Simulation summary

formula & system & method & remark & contrib. of named motion to band [%] \\
\hline
a-SiO$_{2}$ surface at a coverage of 4.1 OH/nm² & band of the umbrella of SiH3 bonded to O (one mode per cell) at the reacting site after the step O-H* + SiH3(NiPr2) → O-SiH3* + HNiPr2, 1.5 nm² surface cell & r²SCAN+rVV10 & one small patch, and a learned potential made the glass; the product may have lower forms & 61 \\